crystal & symmetry & functional & density of states within about 0.2 eV of the Fermi level [states/eV per atom] & mean Fermi velocity [10⁵ m/s] & Drude plasma energy (mean over directions) [eV] & resistivity times mean free path, ρλ (mean over directions) [10⁻¹⁶ Ω m²] \\
\hline
HfTaB₂ & Amm2 & PBEsol & 0.311 & 5.720 & 4.968 & 12.22 \\